First-principles data

## KLiCdS2 (space group I-4m2)
r2SCAN+rVV10 results
theoretical E_gap: 2.4 eV

## MgZn2Te3 (space group Cmc21)
DFT-HSE06 results
theoretical E_gap: 2.6 eV

## Cu₂SiSe₃ (space group Imm2, #44), at 2 GPa
r2SCAN+D3(BJ)+SOC results
theoretical E_gap: 0.0 eV

## PdSnS₂ (space group R3̄m, #166)
DFT-HSE06 results
theoretical E_gap: 0.0 eV

## YAlSn (space group P6̄m2, #187)
DFT-HSE06 results
theoretical E_gap: 0.0 eV

## SrCaTe2 (space group R-3m)
rMGGAC results
theoretical E_gap: 2.5 eV

## MgZnSe₂ (space group I4̄2d, #122)
r2SCAN+D3(BJ)-ATM results
theoretical E_gap: 2.6 eV

## Cu4Zn2Si2Se5S3 (space group P1)
DFT-HSE06 results
theoretical E_gap: 2.1 eV

## Sc2HfInC (space group P4/mmm), +1.5% uniaxial strain along [110]
HISS+SOC results
theoretical E_gap: 0.0 eV

## HgBe₃S₃Se (space group R3m, #160)
HISS results
theoretical E_gap: 2.6 eV

## Si₆CSn₂Ge₃ (space group C2, #5), +0.8% biaxial strain in the (001) plane
HISS results
theoretical E_gap: 0.8 eV

## YBi₃O₄Se₂ (space group Amm2, #38)
DFT-r2SCAN results
theoretical E_gap: 1.8 eV

## L12 TiAl3 (space group Pm-3m), +1% uniaxial strain along [110]
HSE12s results
theoretical E_gap: 0.0 eV
expt.: unstrained TiAl3 (phase not stated): band gap 0 eV (metallic, no gap)

## Ag₂HfSe₃ (space group Imm2, #44)
rev-vdW-DF2 results
theoretical E_gap: 1.3 eV

## NaAgYInI₆ (space group R3, #146), +2% biaxial strain in the (0001) plane
MN15 results
theoretical E_gap: 4.7 eV

## Ag₄LiI₅ (space group R3̄m, #166)
r2SCAN+SOC results
theoretical E_gap: 1.3 eV